Calculated properties

Task: estimate the r2SCAN result for a Ga atom (neighbours O at 1.81, 1.87, 1.90 and 1.93 Å; nearest metal Zn at 2.94 Å; 3.75 Å from the defect) at an O vacancy (charge +2; the missing O was bonded to 1 In and 2 Ga; nearest metals In at 2.0 Å, Ga at 2.7 Å, Ga at 3.0 Å, Ga at 3.2 Å and Ga at 3.7 Å) in underdense amorphous InGaZnO₄ of density 4.75 g/cm³ (remark: not checked against measurements; a learned potential made the glass; includes a lasting rearrangement of the glass; without the cell's charged background, about 0.2 eV higher per unit of positive charge; with the core hole its sign may differ).
Answer: initial-state Ga 1s binding-energy shift (relative to its element's mean in the defect-free film) 0.02 eV and initial-state Ga 1s binding-energy shift (relative to the same atom without the defect) 0.16 eV

Task: estimate the PBEsol result for perovskite SrTiO₃ with 3 Sr replaced by Ba in a supercell of 4 formula units (lowest arrangement found, (001) film at -3% biaxial strain, space group P4mm, pseudocubic axes a ≤ b) (remark: the same calculation in r2SCAN+rVV10 missed its lab check; for one orientation of the dopants; the cell is polar, so this may be a frozen ferroelectric's response; r2SCAN+rVV10 missed a lab check of how strain shifts anatase's soft mode; omits the quantum motion that keeps real SrTiO3 non-polar).
Answer: soft-mode frequency along a 172 cm-1, soft-mode frequency along b 172 cm-1, soft-mode frequency along c 162 cm-1, soft-mode share of the ionic permittivity along a 0.35, soft-mode share of the ionic permittivity along b 0.35 and soft-mode share of the ionic permittivity along c 0.46

Task: estimate the transition-state theory on rev-vdW-DF2//r²SCAN+rVV10 result for tetrakis(dimethylamido)zirconium adsorbed on bare Ru(0001) (1.01 nm² cell) (remark: this method missed its lab check on desorption; crowded by its periodic images).
Answer: Arrhenius activation energy of molecular desorption (250 °C) 3.35 eV, log10 of the rate constant of molecular desorption in s⁻¹ (150 °C) -16.1, log10 of the rate constant of molecular desorption in s⁻¹ (250 °C) -8.4, log10 of the rate constant of molecular desorption in s⁻¹ (350 °C) -3.3 and log10 of the rate constant of molecular desorption in s⁻¹ (450 °C) 0.4

Task: estimate the rev-vdW-DF2//r²SCAN+rVV10 result for HF adsorbed on H-terminated Si(111), with one H on each top Si atom (intact molecule, surface coverage 0.87 nm^-2) (remark: not checked against measurements).
Answer: adsorption energy (negative if bound) -0.13 eV

Task: estimate the CCSD(T)//ωB97X-D3(BJ) result for dissociative attachment of an electron to an isolated Sn(OH) molecule yielding OH⁻ and atomic Sn (remark: not checked against measurements; an atom's spin-orbit lowering may be too small).
Answer: thermochemical threshold energy at 0 K 1.94 eV

Task: estimate the r²SCAN+rVV10 result for one Ga atom on free-standing monolayer 1H-WSe2 with one Se vacancy in the upper face (where it lands from below).
Answer: Bader charge of Ga 0.59 e, Hirshfeld moment of Ga 0.00 μB, net spin moment 1 μB and shortest Ga-Se distance 2.72 Å

Task: estimate the rev-vdW-DF2 result for the elementary step CH₂C(O)O* + O* → CHC(O)O* + OH* on Mo(110).
Answer: C-H distance in the transition state (breaking bond) 1.65 Å, H-O distance in the transition state (forming bond) 1.18 Å, magnitude of the transition state's imaginary frequency (rigid slab) 1277 cm-1, net Bader charge on the adsorbate in the transition state -2.22 e and zero-point correction to the forward barrier -0.15 eV

Q: What does rev-vdW-DF2 give for the reaction IrCp(CO)2(g) + 23/2 N2O(g) → Ir(s) + 5 CO2(g) + 2 CO(g) + H2(g) + 23/2 N2(g) + 3/2 H2O(g) (remark: this method missed its lab check, putting depositions too far uphill)?
A: The electronic reaction energy is -25.99 eV, the reaction free energy with each gas at 1 bar (200 °C) is -32.62 eV, the reaction free energy with each gas at 1 bar (300 °C) is -33.84 eV and the reaction free energy with each gas at 1 bar (400 °C) is -35.09 eV.

Task: estimate the r²SCAN on HSE06 geometries result for Cu on Hf's site in monoclinic HfO2 (P21/c) (charge -2, spin 1/2, about C1 symmetry, nucleus: Cu with 4 O at 1.91 to 2.11 Å, part of the defect and with the most spin) (remark: not checked against measurements).
Answer: quadrupole coupling eQVzz/h of ⁶³Cu 57.9 MHz

Q: What does r²SCAN-D4//ωB97X-D3(BJ) give for electron-impact dissociative attachment of BF₂(NH₂) gas forming BF(NH₂) and F⁻ (remark: not checked against measurements)?
A: The thermochemical threshold energy at 0 K is 3.83 eV.

Q: What does r²SCAN+rVV10 give for one CO molecule in hydrogenated amorphous SiCN with 21 atomic percent hydrogen (simulated as Si₄₆N₃₂C₂₆H₂₈) (geometry: transition state, site: bottleneck of one cell, ring atoms: 9 Si, 4 C, 5 N, center to nearest atom of undisturbed glass: 1.4 Å, closest contact: O–H 1.93 Å) (remark: the glass is a bond-switching model; for the intact gas, which may also react with the glass)?
A: The harmonic wavenumber of the guest with the glass held still (highest mode) is 2080 cm-1, the harmonic wavenumber of the guest with the glass held still (2nd highest mode) is 380 cm-1, the harmonic wavenumber of the guest with the glass held still (3rd highest mode) is 240 cm-1, the harmonic wavenumber of the guest with the glass held still (4th highest mode) is 220 cm-1 and the harmonic wavenumber of the guest with the glass held still (5th highest mode) is 190 cm-1.

Q: What does r²SCAN + harmonic transition-state theory give for near-interfacial V_O in an amorphous ZrO₂/SiO₂ bilayer, both layers amorphous (5.4 Å into the amorphous SiO2 from interface 1, total charge 0, reaction: Si-Si + H2 → Si-H + H-Si) (remark: one path at one site in one model; may include a change elsewhere in the stack; only H's modes are counted; no tunnelling; not checked against measurements)?
A: The kinetic isotope effect on the forward rate, hydrogen over deuterium (at 125 °C) is 2.3, the kinetic isotope effect on the forward rate, hydrogen over deuterium (at 400 °C) is 2.1, the kinetic isotope effect on the reverse rate, hydrogen over deuterium (at 125 °C) is 3.2 and the kinetic isotope effect on the reverse rate, hydrogen over deuterium (at 400 °C) is 2.1.

Task: estimate the rev-vdW-DF2//r²SCAN+rVV10 result for trimethylsiloxy-functionalized α-cristobalite SiO₂(101) (2.4 OSiMe3 and 2.4 OH per nm²) with adsorbed CF₂ (coverage 0.61 per nm², reacted: CHF2 (with H from the surface, on C)) (remark: not checked against measurements; one of several forms of this termination; other products may be lower).
Answer: reactive adsorption energy from the gas (negative if exothermic) -2.69 eV

Q: What does HSE06 ΔSCF on r²SCAN geometries give for O on Se's site next to a vacancy of Se in 2H-WSe2 (P63/mmc) (2H polytype, at the measured lattice, charge 0, atom: O with 3 W at 2.05 Å, part of the defect) (remark: such values missed their lab check)?
A: The core-level O 1s binding-energy shift (relative to O on Se's site at charge 0) is -0.01 eV.

Q: What does LAK on r²SCAN geometries give for a Ga atom (neighbours O at 1.85, 1.88, 1.90 and 1.97 Å; nearest metal Ga at 2.71 Å; 1.87 Å from the defect) at an O vacancy (charge +1; the missing O was bonded to 3 Ga; nearest metals Ga at 1.8 Å, Ga at 1.9 Å, Ga at 2.6 Å, Ga at 3.1 Å and Ga at 3.5 Å) in amorphous Ga₂O₃ (a-Ga₂O₃) (remark: a learned potential made the glass; this form is never the stable one in HSE06)?
A: The net s spin on the atom (in its PAW sphere) is 0.016 electrons, the net p spin on the atom (in its PAW sphere) is 0.021 electrons and the net d spin on the atom (in its PAW sphere) is 0.010 electrons.

Task: estimate the RPBE on r²SCAN geometries result for Mo_Al at the (112) APB in AlRu (Pm-3m) (R = 1/2[11-1], after in-plane sliding away from the ideal structure) (remark: not checked against measurements; may be too low, as whole planes slid).
Answer: segregation energy (on the site nearest the fault plane, negative if bound) 0.084 eV

Q: What does ωB97X-D3(BJ) give for gaseous ZrCl3(acac)⁻ (doublet, anion of: (acetylacetonato)trichlorozirconium)?
A: The Hirshfeld charge on the Zr atom is 0.62 e, the least positive Hirshfeld charge on one Cl atom is -0.37 e, the most positive Hirshfeld charge on one Cl atom is -0.31 e, the Hirshfeld charge on the acetylacetonato ligand is -0.63 e, the Hirshfeld spin population on the Zr atom is 0.09 and the Hirshfeld spin population on each Cl atom is 0.01.

Task: estimate the r2SCAN result for an added hydrogen atom in amorphous Ti₆₀Ni₄₀ (in one cell, at the highest saddle of the easiest endless path, with nearby atoms Ni 1.63, Ni 1.65, Ti 1.93, Ti 2.22, Ti 2.32 Å away) (remark: a learned potential made the glass).
Answer: imaginary vibrational frequency of H in the fixed host (lowest of three modes) 377 cm⁻¹, vibrational frequency of H in the fixed host (middle of three modes) 1065 cm⁻¹ and vibrational frequency of H in the fixed host (highest of three modes) 1521 cm⁻¹

Task: estimate the r2SCAN result for I4/mmm Pt2Si(112) with one adsorbed O atom per cell (surface unit cell of area 137 Å²) (remark: not checked against measurements).
Answer: fraction of reflected electrons that keep their in-plane wavevector 0.74 and fraction of electrons reflected into another band 0.38

Task: estimate the transition-state theory on rev-vdW-DF2//r²SCAN+rVV10 result for the reaction Ru(EtCp)2 → C14H17Ru* + H* (by C-H scission; Ru(EtCp)2 = bis(ethylcyclopentadienyl)ruthenium) at a full inhibitor layer of ethanol (bound by EtOH → C2H5O* + ½ H2; 4.7 per nm²), less one molecule per cell, on bare Cu(111) (1.48 nm² cell, gas at 10 Pa) (remark: not checked against measurements; an unconfirmed saddle; assumes that the H is carried off; the inhibitors move aside, over an unknown barrier; with estimated vibrations).
Answer: log10 of the net rate per site in s⁻¹, ignoring competing reactions (150 °C) -10.3, log10 of the net rate per site in s⁻¹, ignoring competing reactions (250 °C) -8.5 and log10 of the net rate per site in s⁻¹, ignoring competing reactions (350 °C) -7.2

Q: What does r²SCAN + T-matrix and Boltzmann transport give for interstitial Al in C (Fd-3m) (charge +2, 1 unpaired electron, no free-carrier scattering) (remark: this method missed its lab check on dopants that give free carriers; leaves out scattering by the defect's spin or reorientation)?
A: The threshold defect concentration (lowering the lattice thermal conductivity at 300 K by 10%) is 1.3e+18 cm⁻³ and the threshold defect concentration (lowering the lattice thermal conductivity at 300 K by 50%) is 1.6e+19 cm⁻³.

Task: estimate the PBEsol result for a cluster of 6 Ti atoms on adsorbate-free tetragonal W₂N(001) isostructural with β-Mo₂N (minimum-energy piled-up or vertical arrangement) (remark: the surface is metastable, as it has a lower form).
Answer: shortest Ti-Ti distance within the cluster 2.37 Å, shortest distance to a surface N atom 1.92 Å, net Bader charge on the cluster 3.64 e, net Hirshfeld spin moment on the cluster 0.0 μB and adhesion energy against the free cluster frozen in this shape (positive if bound) 20.74 eV

Q: What does transition-state theory on r²SCAN+rVV10 (no better than guessing on published processes) give for the initial uptake of tetrakis(dimethylamido)hafnium after the inhibitor chlorotrimethylsilane (100 Pa; a layer with a one-molecule gap in each cell wherever it stays) on bare W(110) vs. amorphous Si₃N₄ (4.3 nm⁻² NH₂, 4.3 nm⁻² NH) (precursor partial pressure 10 Pa) (remark: this method missed its lab check on sticking probabilities; first steps on ideal surfaces, not a film's selectivity; one patch of a glass that a learned potential made; the slab has a lower form; this approach missed its lab check on selectivity; uptake on W(110) may be too high)?
A: The log10 of the uptake rate on W(110) over that on Si3N4 (150 °C) is 0.8, the log10 of the uptake rate on W(110) over that on Si3N4 (250 °C) is 2.3 and the log10 of the uptake rate on W(110) over that on Si3N4 (350 °C) is 3.5.

Task: estimate the harmonic transition-state theory on RPBE//rev-vdW-DF2 result for the dissociation of adsorbed CH₂ into adsorbed CH and H on Rh(211).
Answer: log10 of the forward rate constant in s⁻¹ (200 °C) 10.1, log10 of the forward rate constant in s⁻¹ (300 °C) 10.5, log10 of the forward rate constant in s⁻¹ (400 °C) 10.9 and log10 of the backward rate constant in s⁻¹ (300 °C, per site at unit coverages) 7.3